Computed values

At the r²SCAN level, Zr6TcSb2 (P-62m) shows an enthalpy of formation of -0.59 eV per atom.